Computed values

HSE run on Ag₂LaSi₂ (P4/mmm, no. 123) finished: theoretical band-gap energy = 0.00 eV
HSE run on Ga4Se7S (P1) finished: ΔEf = -0.52 eV atom⁻¹
PET-OMat-S (machine-learned potential) run on Pb3MgPtTe5 (R3m) finished: lowest optical phonon frequency at Γ (imaginary shown as negative) = 28.64 cm^-1
GGA-PBEsol run on Li2Nb2Se3S (P3m1) finished: mean atomic volume = 17.1 Å³ per atom
r²SCAN run on Lu10CuAu (I4/mmm), +2.4% uniaxial strain along [001] finished: electronic density of states near the Fermi level (within about 0.4 eV) = 1.191 states/eV per atom, strain-induced change in total energy = 3.546 meV per atom, uniaxial tensile stress (negative in compression) = 1.639 GPa
GGA-PBEsol run on Zr₃NbGa₂N₂ (P3m1, no. 156) finished: mean atomic volume = 15.3 Å³ per atom
r²SCAN run on LaFeGe₃ (I4mm, no. 107) (remark: without LO-TO splitting) finished: ω_max(Γ) = 306 cm^-1
HSE run on TiTaZn₂ (P4/mmm, no. 123) finished: ΔEf = -0.12 eV atom⁻¹
HSE06+BSE run on ordered Si₀.₅Ge₀.₅O₂ (Cc, no. 9) finished: Eb^exc of the direct-exciton ground state = 1.371 eV, 589 nm refractive index with excitonic contributions included = 1.618
GGA-PBEsol run on CrCoNi2 (P4/mmm), on the lattice of CrCoPt2 (remark: doubtful) finished: electronic density of states near the Fermi level (within about 0.2 eV) = 1.500 states/eV per atom, mean Fermi speed = 1.767 10⁵ m/s, spin polarisation in the vicinity of the Fermi level = 93.93 %, maximum local spin moment = 2.775 μ_B
r²SCAN run on alpha-B, external pressure of 7.5 GPa finished: elastic tensor component C33 = 676.3 GPa, elastic tensor component C44 = 227.7 GPa, Poisson's ratio (Voigt–Reuss–Hill average) = 0.147, longitudinal wave velocity of the polycrystalline aggregate = 14.54 km/s, aggregate shear-wave velocity VS = 9.353 km/s, Debye temperature from elastic wave velocities = 1599 K [experiment: B (phase not stated) at ambient pressure: Poisson's ratio = 0.089, longitudinal speed of sound = 14.2 km/s (ceramic, ultrasonic velocity), transverse speed of sound = 9 km/s, Debye temperature = 1250 K (mean value)]
vdW-DF-cx run on YIrP (P6̄2m, no. 189) finished: electronic density of states near the Fermi level (within about 0.2 eV) = 0.478 states/eV per atom
HSE run on Mo4Cr (P-1) finished: electronic density of states near the Fermi level (within about 0.4 eV) = 0.491 states/eV per atom
MS-B86bl run on GeSiCSn (P3m1, no. 156), external pressure of 5 GPa finished: mean atomic volume = 17.9 Å³ per atom
HSE run on Ag₂PbTiS₂Se₂ (C2, no. 5) (remark: doubtful: it relaxed to a cell whose proportions differ from the given one's by over 8%) finished: theoretical band-gap energy = 1.91 eV
MACE-MPA-0 (machine-learned potential) run on W2InGaO8 (Imm2), at 3 GPa finished: lowest optical phonon frequency at Γ (imaginary shown as negative) = 75.31 cm^-1
HSEsol run on NaLa₂RuO₆ (C2/m, no. 12) (remark: not the ground state) finished: theoretical band-gap energy = 2.32 eV
HSE run on CsMg4Bi3 (P4/mmm) finished: mean atomic volume = 34.0 Å³ per atom
MVS run on BaSrGeTe₅ (P1, no. 1) finished: theoretical band-gap energy = 0.00 eV
WC run on IrPdCuAl (F4̄3m, no. 216) (remark: doubtful: it includes the strain energy of another functional's geometry) finished: ΔEf = -0.50 eV atom⁻¹
r²SCAN run on ordered CuAlSe₁.₅S₀.₅ (C2, no. 5) finished: effective mass of electrons = 0.18 m_e
HSE run on Zn₂CdSe₂Te (Cmc2₁, no. 36) finished: theoretical minimum vertical band gap = 1.941 eV
HSE run on NbGeP (P4/nmm, no. 129) finished: bulk modulus K = 172 GPa
GGA-PBEsol run on Ag₂CuAl (P4mm, no. 99) finished: room-temperature resistivity = 5.5 μΩ-cm